PBEsol run on GdPdIn(101̄0) surface in P6̄2m, hexagonal, 13.1 Å thick film finished: specific surface energy = 1.38 J m-2
r2SCAN run on Ca₃Ga₂O₆(101) surface in I4/mmm, tetragonal, 11.1 Å thick film finished: specific surface energy = 0.87 J m-2
PBEsol run on Ti3Mo2Co in P4/mmm, (101) surface, 11.6 Å film finished: specific surface energy = 2.58 J m-2
r2SCAN run on sodium ozonide (NaO₃) in Imm2, orthorhombic, (110) face, 13.4 Å thick film (remark: doubtful: the cells may differ in a second way, such as a distortion that only some of them made, so their differences needn't come from the stated change) finished: specific surface energy = 0.15 J m-2
HISS run on Sr₃PdP₄(100) surface in Immm, orthorhombic, 11.5 Å thick film (remark: doubtful: it includes the strain energy of another functional's geometry) finished: specific surface energy = 1.13 J m-2
PBEsol run on potassium cyanide (KCN) in Pmmn, orthorhombic, (001) face, 15.8 Å thick film finished: specific surface energy = 0.32 J m-2
PET-OMat-S (machine-learned potential) run on Zr₂Ti₃RuN₆(010) surface in C2/m, monoclinic, 4.6 Å thick film finished: specific surface energy = 2.32 J m-2
PET-OMAD-S (machine-learned potential) run on Y6Rh5Cu in Cmmm, (010) surface, 14.3 Å film finished: specific surface energy = 1.22 J m-2
HSE06 run on Ca₆Sn₂O(101̄1) surface in P3̄m1, trigonal, 12.3 Å thick film (remark: doubtful: it includes the strain energy of another functional's geometry) finished: specific surface energy = 0.78 J m-2
HSE06 run on cobalt (Co) in P6/mmm, hexagonal, (0001) face, 6.4 Å thick film (remark: doubtful: it includes the strain energy of another functional's geometry) finished: specific surface energy = 1.62 J m-2; vs expt.: Co (Fm-3m): mean surface energy = 1.95 J/m² (solid at melting point)
PBEsol run on LiMoOsAl(110) surface in F4̄3m, cubic, 6.4 Å thick film finished: specific surface energy = 2.55 J m-2
PET-OMat-S (machine-learned potential) run on SrAg2GaSi in I4mm, (100) surface, 8.9 Å film finished: specific surface energy = 0.72 J m-2